DFT results

crystal & symmetry & theory & remark & magnetic moment [μB/atom] \\
\hline
Bi2O2S & Pnnm & r²SCAN & - & 0.0 \\
URh2Zn2 & I4/mmm, #139 & r²SCAN & the magnetic order is undecided & 0.0 \\
rhombohedral perovskite BaCeO3 & - & r²SCAN & - & 0.0 \\
scheelite-type SrZnF4 & - & r²SCAN & - & 0.0 \\
La4AlTe3 & Pm-3m, #221 & r2SCAN+rVV10 & - & 0.0 \\
ThCu5Sb & P21/m, #11 & r²SCAN & - & 0.0 \\
LiScBi & P63/mmc, #194 & GGA-PBE & - & 0.0 \\
Ta5Te2S2 & C2/m, #12 & r2SCAN+rVV10 & - & 0.0 \\
Li2MgCl4 & Imma, #74 & r2SCAN+rVV10 & - & 0.0 \\
Li2SeO4 & Fddd & r2SCAN+D4 & - & 0.0 \\
K4GeO4 & P-1, #2 & r²SCAN & - & 0.0 \\
Sr2AlAsO6 & Fm-3m, #225 & r2SCAN+rVV10 & - & 0.0 \\